G0W0@r2SCAN, with spin-orbit coupling where it matters, averaged at 300 K, over all directions gives lithium thioindate (LiInS2) in Pna2_1 an average effective mass of holes in one-shot GW of 1.527 m₀.
G0W0@r2SCAN, with spin-orbit coupling where it matters, averaged at 300 K, over all directions predicts that ordered CdTe0.5Se0.5 in P-4m2 has an average effective mass of holes in one-shot GW of 0.507 m₀.
G0W0@r2SCAN, with spin-orbit coupling where it matters, averaged at 300 K, over all directions gives SrGa2P2 in R-3m an average effective mass of holes in one-shot GW of 0.173 m₀.
G0W0@r2SCAN, with spin-orbit coupling where it matters, averaged at 300 K, over all directions predicts that Hf3SnO8 in P2 has an average effective mass of holes in one-shot GW of 3.12 m₀.